Calculated properties

## (11-20) PtNiAl₃ surface [No. 156], film 8.3 angstroms in thickness
GGA-PBE results
density of states within about 0.2 eV of the Fermi level: 0.351 states/eV per atom

## Ni₃TeP₃Cl₃ [No. 146], 2D sheet, 2 monolayers
PBE+D3(BJ) results
density of states within about 0.2 eV of the Fermi level: 0.611 states/eV per atom

## (010) CrNb₂CN₂ surface [No. 44], film 6.5 angstroms in thickness
DFT-LDA results
density of states within about 0.2 eV of the Fermi level: 0.524 states/eV per atom
spin polarisation near the Fermi level: 20.10 %
largest spin moment on one atom: 2.658 μB

## (11-20) Li₄Ag₂PbBi surface [No. 160], film 7.1 angstroms in thickness
r²SCAN+SOC results
remark: doubtful
density of states within about 0.2 eV of the Fermi level: 0.323 states/eV per atom

## (001) CrB-type nickel monoboride surface, film 8.9 angstroms in thickness
GGA-PBEsol results
density of states within about 0.2 eV of the Fermi level: 0.287 states/eV per atom

## (001) B27 titanium monosilicide surface, film 9.9 angstroms in thickness
GGA-PBE results
density of states within about 0.2 eV of the Fermi level: 0.841 states/eV per atom

## (010) ordered W₀.₅Mo₀.₅Si₂ surface [No. 65], film 7.8 angstroms in thickness
GGA-PBEsol results
density of states within about 0.2 eV of the Fermi level: 0.498 states/eV per atom

## (110) L10 CoNi surface [No. 123], film 10.3 angstroms in thickness
DFT-LDA results
density of states within about 0.2 eV of the Fermi level: 1.296 states/eV per atom
spin polarisation near the Fermi level: -77.27 %
largest spin moment on one atom: 1.829 μB

## (11-20) ordered Ta₀.₂₅Nb₀.₇₅N surface [No. 187], film 4.4 angstroms in thickness
GGA-PBEsol results
density of states within about 0.2 eV of the Fermi level: 0.715 states/eV per atom

## Si₂CGe [No. 31]
WC results
density of states within about 0.2 eV of the Fermi level: 0.109 states/eV per atom

## ScCuSi, slab cut parallel to the (10-10) plane, thickness ≈ 11 Å, indices referred to the ordered cell, Li substituted for the outermost Sc
GGA-PBEsol results
density of states within about 0.2 eV of the Fermi level: 0.485 states/eV per atom

## 2H-tantalum(IV) sulfide [No. 194], 2D sheet, 4 monolayers
WC results
density of states within about 0.2 eV of the Fermi level: 0.737 states/eV per atom

## (100) TaWMo surface [No. 42], film 6.4 angstroms in thickness
GGA-PBEsol results
density of states within about 0.2 eV of the Fermi level: 1.329 states/eV per atom

## (001) B20 manganese monosilicide surface [No. 198], film 4.5 angstroms in thickness
GGA-PBEsol results
density of states within about 0.2 eV of the Fermi level: 0.657 states/eV per atom
spin polarisation near the Fermi level: -21.14 %
largest spin moment on one atom: 2.829 μB

## (100) RuCuAl₄ surface [No. 97], film 11.9 angstroms in thickness
GGA-PBEsol results
density of states within about 0.2 eV of the Fermi level: 0.516 states/eV per atom

## (001) rock-salt hafnium mononitride surface [No. 225], film 6.8 angstroms in thickness
GGA-PBEsol results
density of states within about 0.2 eV of the Fermi level: 0.320 states/eV per atom

## zirconium mononitride (ZrN) [No. 194], (10-10) facet, film 11.0 angstroms in thickness
GGA-PBE results
density of states within about 0.2 eV of the Fermi level: 0.405 states/eV per atom

## nickel (Ni), slab cut parallel to the (10-10) plane, around 9 angstroms thick, outermost nickel swapped out for gold
GGA-PBE results
density of states within about 0.2 eV of the Fermi level: 1.602 states/eV per atom
spin polarisation near the Fermi level: -79.47 %
largest spin moment on one atom: 0.672 μB

## vanadium disulfide (VS₂) [No. 194], 2D sheet, 2 monolayers
DFT-LDA results
density of states within about 0.2 eV of the Fermi level: 0.956 states/eV per atom
largest spin moment on one atom: 0.004 μB

## NbMoSe₄ [No. 51], 2D sheet, 1-layer-thick film
rSCAN results
density of states within about 0.2 eV of the Fermi level: 0.612 states/eV per atom

## NbCoNiSi₂ [No. 119]
GGA-PBE results
density of states within about 0.2 eV of the Fermi level: 0.613 states/eV per atom
spin polarisation near the Fermi level: 24.66 %
largest spin moment on one atom: 0.241 μB

## ferrite (iron)
GGA-PBE results
density of states within about 0.2 eV of the Fermi level: 0.961 states/eV per atom
mean Fermi velocity: 3.951 10⁵ m/s
spin polarisation near the Fermi level: 47.38 %
largest spin moment on one atom: 2.236 μB
expt.: ordered moment 2.18 μB (for Fe, net of 3d and 4s parts, neutron diffraction)

## (001) Be₃Cu surface [No. 12], film 12.8 angstroms in thickness
GGA-PBEsol results
density of states within about 0.2 eV of the Fermi level: 0.180 states/eV per atom

## RuVO4 [Cmmm], (010) surface, 13.1 Å film
r²SCAN results
density of states within about 0.2 eV of the Fermi level: 0.614 states/eV per atom